First-principles data

Formula & Symmetry & Case & Theory & Remark & Formation energy per atom [eV per atom] \\
\hline
GeCr$_{2}$VS$_{6}$ & R3, no. 146 & - & GGA-PBEsol & - & -0.66 \\
Zr$_{4}$AsSe$_{2}$S$_{3}$ & C2/m, no. 12 & - & r²SCAN & - & -1.64 \\
Ga$_{2}$Al$_{3}$O$_{8}$ & C2/m, no. 12 & - & HSE & doubtful: it includes the strain energy of another functional's geometry & -2.41 \\
MoCuAl$_{2}$ & P4/mmm, no. 123 & - & mBEEF & - & -0.30 \\
Sc$_{8}$Pd$_{4}$AgHgIn$_{2}$ & P2/m, no. 10 & - & SevenNet-l3i5 (machine-learned potential) & - & -0.61 \\
SnGe$_{8}$C & R3m, no. 160 & - & r2SCAN+rVV10 & doubtful: it includes the strain energy of another functional's geometry & 0.33 \\
SrPb$_{2}$SnO & P4/mmm, no. 123 & - & r²SCAN & - & -0.88 \\
Ca$_{6}$SeTe$_{5}$ & C2/m, no. 12 & - & PET-MAD-S 1.6+D3(BJ) (machine-learned potential) & - & -2.02 \\
LiTl2GaF6 & P-3m1 & - & GGA-PBEsol & - & -2.35 \\
AuSn$_{3}$Sb & P2$_{1}$/c, no. 14 & - & BEEF-vdW & doubtful: it includes the strain energy of another functional's geometry & 0.04 \\
La3RhAg2In3 & P-62m & - & optPBE-vdW & doubtful: it includes the strain energy of another functional's geometry & -0.53 \\
CoSBr & C2/m, no. 12 & two-dimensional structure, 1 layer thick & DFT-LDA & doubtful: it includes the strain energy of another functional's geometry & -0.62 \\